Simulation summary

SrMo2O6 (P21/c) by r²SCAN -> density 4.90 g/cm³, energy above competing phases 117 meV/atom, cohesive energy 5.78 eV/atom
SrAg<sub>2</sub>F<sub>4</sub> (P4/mmm) by r2SCAN+rVV10 -> density 6.26 g/cm³, energy above competing phases 22 meV/atom, cohesive energy 4.16 eV/atom
Au<sub>2</sub>Al<sub>3</sub>Si<sub>5</sub> (P2/c) by r²SCAN -> density 5.28 g/cm³, energy above competing phases 73 meV/atom, cohesive energy 4.25 eV/atom, states at Fermi level 0.16 per eV per atom
Sc2S3 (Fddd) by r²SCAN -> density 2.89 g/cm³, energy above competing phases -126 meV/atom, cohesive energy 5.58 eV/atom; vs measured: density 2.91 g/cm³ (orthorhombic, 298 K), cohesive energy 5.71 eV per atom (heats of formation)
NaCaNdF<sub>6</sub> (P3) by r2SCAN0 -> density 4.68 g/cm³, energy above competing phases -4 meV/atom
MnO (P6<sub>3</sub>/mmc) by r2SCAN+U -> density 5.35 g/cm³, energy above competing phases 56 meV/atom; vs measured: MnO (manganosite, Fm-3m): density 5.365 g/cm³ (from cell volume)
Mg9Tc(CN2)10 (P-3m1) by r²SCAN -> density 2.76 g/cm³, energy above competing phases 55 meV/atom, cohesive energy 5.47 eV/atom, states at Fermi level 0.03 per eV per atom
Mn<sub>3</sub>As<sub>2</sub> (C2/m) by r2SCAN+rVV10 -> density 5.70 g/cm³, cohesive energy 3.59 eV/atom, states at Fermi level 0.312 per eV per atom
BaYZrPdAu (I4/mmm) by r²SCAN -> density 6.96 g/cm³, energy above competing phases 45 meV/atom, cohesive energy 4.52 eV/atom, states at Fermi level 0.62 per eV per atom
CuBS<sub>2</sub> (P-4m2) by r²SCAN -> density 4.08 g/cm³, cohesive energy 4.35 eV/atom
Sn<sub>3</sub>VO<sub>5</sub> (Pmmn) by r2SCAN+U+rVV10 -> density 6.12 g/cm³, energy above competing phases 285 meV/atom, states at Fermi level 0.11 per eV per atom
Cr<sub>2</sub>Ru<sub>2</sub>O<sub>11</sub> (R-3m) by r2SCAN+U+rVV10 -> density 4.06 g/cm³